1. Pb-doped Ge (Fd-3m, 3.12 at.% substitutional Pb, 1.4×10²¹ cm⁻³), periodic array of neutral dopants, at the undoped r2SCAN lattice, no spin-orbit coupling, conduction band edge taken at L: r2SCAN meta-GGA (remark: not checked against measurements) band velocity relative to the undoped band's (corrected for the array's band folding, conduction band, at the level that one electron per dopant would reach) 1.01, spectral weight kept by the unfolded band (conduction band, at the level that one electron per dopant would reach) 96 %, share of the band on Pb (conduction band, at the level that one electron per dopant would reach) 3.2 %, share of the band on the replaced atom before doping (conduction band, at the level that one electron per dopant would reach) 3.1 %
2. p(2×2) asymmetric-dimer reconstruction of clean Si(100), surface Si atom (bonded to 3 Si, and to Si of the adsorbate; 0.3 Å below the adsorbate-free surface's top heavy atom) beside reacted SiH(NMe2)3 (split into C4H13N2Si (on Si) and C2H6N (on Si)), coverage 0.85 per nm²: r2SCAN on r2SCAN+rVV10 geometries (remark: other products may be lower) Bader charge of Si (ground state) 0.04 e, Bader charge of Si (with the core hole, counting its charge) -1.45 e
3. free-standing (111) slab of polar orthorhombic (Pca21) HfO₂ with 5 cation layers, polar axis c, 1×2 cell, with 1 × (OH⁻ added on the positive face and H⁺ added on the negative face) per 90 Å² cell: one-shot HSE06 on r2SCAN+rVV10 orbitals and geometries (remark: not checked against measurements; sensitive to the arrangement of H) change in ionisation energy from the bare film (from the bulk band edge, mean of both faces) -0.32 eV
4. elementary step CCHCHCHCHC* + O* → CCHCHCCHC* + OH* on Ru(0001): r2SCAN+rVV10//rev-vdW-DF2 (remark: the same calculation in rev-vdW-DF2 missed its lab check) activation barrier from the separately adsorbed reactants 1.81 eV